DFT results

[r2SCAN+rVV10] H2O [Pca2_1]: mass density = 1.64 g/cc, decomposition energy ΔE_d (compound minus competing phases) = 6 meV per atom, cohesion energy = 3.57 eV atom⁻¹ [observed: H2O (hexagonal, P63/mmc): cohesive energy 3.3365 eV per atom (0 K); H2O (ice, P63/mmc): density 917 kg/m³ (273 K)]
[r2SCAN+rVV10] NaBaBiTe [P21/m]: mass density = 5.90 g/cc, decomposition energy ΔE_d (compound minus competing phases) = 33 meV per atom, cohesion energy = 3.32 eV atom⁻¹, density of states at the Fermi energy = 0.08 per eV per atom
[PBEsol] TaSm3O7 [Amm2]: mass density = 8.16 g/cc
[r2SCAN+rVV10] Zn2H3BF4 [Pmn2_1]: mass density = 3.13 g/cc, decomposition energy ΔE_d (compound minus competing phases) = 46 meV per atom, cohesion energy = 3.59 eV atom⁻¹
[vdW-DF3-opt2] Ag3Cs5Cl4 [P-3m1]: mass density = 4.14 g/cc, decomposition energy ΔE_d (compound minus competing phases) = 34 meV per atom, density of states at the Fermi energy = 0.13 per eV per atom
[r2SCAN] WTaSc2C4 [R-3m]: mass density = 9.16 g/cc, decomposition energy ΔE_d (compound minus competing phases) = -7 meV per atom, cohesion energy = 7.46 eV atom⁻¹, density of states at the Fermi energy = 0.29 per eV per atom
[PBEsol] RaNH [I4mm]: mass density = 7.21 g/cc
[r2SCAN] IrCd4 [Im-3m]: mass density = 8.86 g/cc, cohesion energy = 2.32 eV atom⁻¹, density of states at the Fermi energy = 0.51 per eV per atom
[r2SCAN+rVV10] SnPb2F6 [Pnma]: mass density = 7.52 g/cc, decomposition energy ΔE_d (compound minus competing phases) = 33 meV per atom, cohesion energy = 4.19 eV atom⁻¹
[r2SCAN] Dy2Pd3Ga5 [Ibam]: mass density = 9.10 g/cc, decomposition energy ΔE_d (compound minus competing phases) = 1 meV per atom, density of states at the Fermi energy = 0.44 per eV per atom
[r2SCAN+rVV10] SnZrCs2Te4 [C2/c]: mass density = 4.98 g/cc, decomposition energy ΔE_d (compound minus competing phases) = 41 meV per atom, cohesion energy = 3.61 eV atom⁻¹
[r2SCAN+rVV10] HgBaRb2Sb2 [Pmc2_1]: mass density = 5.44 g/cc, decomposition energy ΔE_d (compound minus competing phases) = 14 meV per atom, cohesion energy = 2.44 eV atom⁻¹
[r2SCAN] TiBa2GeO6 [Fm-3m]: mass density = 6.61 g/cc, decomposition energy ΔE_d (compound minus competing phases) = 71 meV per atom, cohesion energy = 5.85 eV atom⁻¹
[r2SCAN] BiGaBa2 [Amm2]: mass density = 5.94 g/cc, decomposition energy ΔE_d (compound minus competing phases) = 166 meV per atom, cohesion energy = 3.09 eV atom⁻¹, density of states at the Fermi energy = 0.41 per eV per atom
[r2SCAN] BaYAu2Si2 [P-3m1]: mass density = 7.84 g/cc, decomposition energy ΔE_d (compound minus competing phases) = 16 meV per atom, cohesion energy = 4.52 eV atom⁻¹, density of states at the Fermi energy = 0.42 per eV per atom
[r2SCAN] V2Nb [P6_3/mmc]: mass density = 7.15 g/cc, decomposition energy ΔE_d (compound minus competing phases) = -63 meV per atom, cohesion energy = 5.32 eV atom⁻¹, density of states at the Fermi energy = 0.84 per eV per atom